PET-OMAD-S (machine-learned potential) run on AlGaB2N4 [Pm, no. 6] (remark: without LO-TO splitting) finished: top zone-centre optical mode = 1005 cm^-1
PET-OMat-S (machine-learned potential) run on CaYPS [R3m] (remark: without LO-TO splitting) finished: top zone-centre optical mode = 299 cm^-1